| Compound | Space group | Theory | L* value | CIELAB red-green coordinate a* | b* coordinate in CIELAB colour space | C* |
|---|---|---|---|---|---|---|
| ZnIr2Mg2 | P4/mbm, no. 127 | DFT (r2SCAN) | 81 | -2 | 8 | 9 |
| NbVRu | P4/nmm | DFT (r2SCAN) | 82 | -2 | -2 | 3 |
| AuAg3Pd4 | I4/mmm, no. 139 | DFT (r2SCAN) | 79 | 1 | 4 | 5 |
| In4Au2Ba3 | C2/m, no. 12 | DFT (r2SCAN) | 80 | -1 | 9 | 9 |
| Y8As3TeSe4 | R-3m | r²SCAN+rVV10 | 45 | -4 | -16 | 16 |
| In9Ag2Sr3 | Immm, no. 71 | DFT (r2SCAN) | 84 | 0.00 | -1 | 1 |
| CaIrPtAl2 | P4/nmm | DFT (r2SCAN) | 82 | 1 | 2 | 3 |
| Al4CuLaGe2 | R-3m, no. 166 | DFT (r2SCAN) | 77 | -1 | 1 | 2 |